First-principles data

At the HISS level, Ca3Zn2Ga [P4/mmm] shows a softest optical mode frequency at q = 0 (negative if unstable) of 78.97 cm⁻¹.

According to hybrid DFT (HSE06), LuOH [R-3m] has a bulk modulus B0 of 123 GPa.